Computed values

rhombohedral BaTiO₃, Ba-site Sr, 1 of 7 replaced | r²SCAN | lattice constant a 5.657 angstrom | cell parameter along the c axis 6.964 angstrom | ⟨d⟩ from the doped site to its 12 NNs 2.805 angstrom | ΔV/V (per-atom volumes) -1.213 %
Zr3CAs (Cmcm), Al substituting for As, 1 in 6 | PET-OMat-S (machine-learned potential) | energy of substitution 2.04 eV
FrInO2 (I-42d), (110) surface, 11.2 Å film | HISS | electron affinity (EA) 2.31 eV
SrGaSi (I4₁md), Sr-site Na, 1 of 10 replaced | rev-vdW-DF2 (remark: doubtful: it includes the strain energy of another functional's geometry) | energy of substitution 1.67 eV
(10-10)-oriented MgPb₂S₃ surface (P-3m1), film 13.8 angstroms in thickness | HISS | calculated lowest direct bandgap 1.956 eV
Cu₂CrS₄ (I-42m), 2D form, 2-layer | HSE | calculated E_g 1.23 eV
Ba₂SrZn₂Ga₂ (R-3m) | PET-OMat-S (machine-learned potential) | lowest zone-centre optic mode frequency (negative when imaginary) 29.94 cm^-1
Sr2NiCuAs2 (P-6m2), neutral C interstitial, 24-atom cell | SG4 (remark: doubtful) | electronic DOS in a window of about ±0.4 eV centered on the Fermi energy 0.361 states/eV per atom
ScCo2Zn (Cmcm) | optB88-vdW | electronic DOS in a window of about ±0.4 eV centered on the Fermi energy 0.998 states/eV per atom | largest local spin magnetic moment μ_spin 0.000 μB
FeZnSn₂O₆ (R3), neutral Fe vacancy, 40-atom supercell | PBEsol+DMFT | maximum long-time d-shell magnetic moment in the paramagnetic phase 4.790 μB | maximum short-time (τ = 0) d-shell moment 4.811 μB
Y₆ZnTe₂ (P-62m), neutral Zn-on-Te antisite, 27-atom supercell | GGA-PBEsol | electronic DOS in a window of about ±0.4 eV centered on the Fermi energy 1.289 states/eV per atom
Ti₈C₃N₂ (C2/m), neutral C vacancy (site 1 of 2), 26-site supercell, all Δμ = 0 relative to the elemental phases | r²SCAN | E_f 2.70 eV